{"formula": "IrIn6Se2S", "sg": "P1", "xc": "GGA-PBEsol", "formation energy [eV per atom]": -0.26}
{"formula": "Mg2Cd3S4Te", "sg": "R3m", "xc": "r²SCAN", "lattice constant a [Å]": 4.202, "lattice constant c [Å]": 51.61}
{"formula": "Si11C", "sg": "Pmm2", "case": "neutral Si_i, 48-atom cell", "xc": "M06", "remark": "doubtful", "calculated widest gap near the Fermi level [eV]": 1.562, "calculated gap between filled and empty levels [eV]": 1.562}
{"formula": "Ga7N2P3As2", "sg": "P1", "case": "S_N (site 2 of 2), 1 in 4", "xc": "r²SCAN", "remark": "doubtful", "substitution energy [eV]": -0.65}
{"formula": "HfZrSe2Te2", "sg": "Pm", "case": "two-dimensional crystal, 2 layers", "xc": "r2SCAN+D3(BJ)", "remark": "doubtful", "electron affinity [eV]": 4.98}
{"formula": "Pd3Au12In intermetallic", "sg": "P4/mmm", "case": "neutral V_Pd (site 2 of 2), 32-atom cell", "xc": "r²SCAN", "density of states within about 0.4 eV of the Fermi level [states/eV per atom]": 0.288}
{"formula": "CaMgAl4 intermetallic", "sg": "F-43m", "case": "neutral V_Al, 48-atom cell, from the pure elements", "xc": "HSE", "remark": "doubtful: it includes the strain energy of another functional's geometry", "formation energy [eV]": 0.77}
{"formula": "VNi2Ga intermetallic", "sg": "I4/mmm", "case": "(100) surface plane, 3.9 Å film", "xc": "MGGAC", "density of states within about 0.2 eV of the Fermi level [states/eV per atom]": 0.770}